Computed values

With DFT-PBEsol, we obtain for the (001) surface of In5As3Sb2 (C2/m) (13.1 Å film) a density of states N(E) averaged over approximately EF ± 0.2 eV of 0.451 states/eV per atom.

Calculations on a neutral Rh-on-Nb antisite in TaNbMoRh (F-43m) (32-atom cell, from the pure elements) with OFR2 (remark: doubtful: it includes the strain energy of another functional's geometry) yield an E_f of 0.24 eV.